formula  method  remark  energy change on exchange with a surface atom [eV]
a single W adatom on Ru(0001) with Ag in a quarter of its top layer  DFT-PBEsol  the added element's arrangement is assumed  -1.789
isolated Si adatom on Zr(0001)  DFT-PBEsol  -  -0.503